First-principles data

formula & system & method & remark & core-level Al 2p3/2 binding-energy shift (relative to the substrate's own line) [eV] & initial-state part of the Al 2p3/2 shift (relative to the substrate's own line) [eV] & final-state (screening) part of the Al 2p3/2 shift (relative to the substrate's own line) [eV] \\
\hline
hydroxylated α-Al2O3(0001), with 15.3 bridging OH per nm² & surface Al atom (bonded to 5 O; 1.3 Å below the adsorbate-free surface's top heavy atom) beside the adsorbed product of the step OH* + MeSO3H → O3SMe* + H2O, coverage 0.73 per nm² & r2SCAN ΔSCF on r2SCAN+rVV10 geometries & its lab check passed, but had no case like this; the product may have lower forms & 0.53 & 0.34 & 0.19 \\